DFT results

fcc Ir(111) / ~10 Å melt-quenched Ti2ON / fcc Ir(111) junction, energy minimum of 3 small configurations, bottom-up stacking, close-packed rows parallel, lead orientations aligned; r2SCAN (remark: a learned potential made the glass); Bader charge of interlayer Ti, averaged over atoms: 1.75 e; Bader charge of interlayer N, averaged over atoms: -1.63 e; Bader charge of interlayer O, averaged over atoms: -1.31 e
fcc Rh(111) / ~5 Å melt-quenched TiN / fcc Rh(111) junction, energy minimum of 3 small configurations, bottom-up stacking, close-packed rows parallel, lead orientations aligned; r2SCAN (remark: a learned potential made the glass; the film has reacted with the leads); Bader charge of interlayer Ti, averaged over atoms: 1.80 e; Bader charge of interlayer N, averaged over atoms: -1.54 e
CsCl-type RuAl(110) / about 5 Å of melt-quenched TiN / CsCl-type RuAl(110) junction, best of 3 small samples by total energy, bottom/middle/top order, close-packed rows ∥ close-packed rows; r2SCAN (remark: a learned potential made the glass; the film has reacted with the leads); Bader charge of interlayer Ti, averaged over atoms: 1.74 e; Bader charge of interlayer N, averaged over atoms: -1.65 e